{"formula": "LiMnO4", "sg": "Cmcm", "xc": "r²SCAN", "valence-band separation E_v1 − E_v2 [eV]": 0.00}
{"formula": "Cu5 Ni4", "sg": "I4/mmm", "xc": "r²SCAN", "ω_p [eV]": 5.71, "RMS Fermi velocity [×10⁵ m/s]": 4.05, "electrical resistivity times electron MFP [×10⁻¹⁶ Ω m²]": 7.97, "plasma frequency along the direction where it is lowest [eV]": 5.60, "largest principal plasma frequency [eV]": 5.76, "ρλ product along the best axis [×10⁻¹⁶ Ω m²]": 7.66}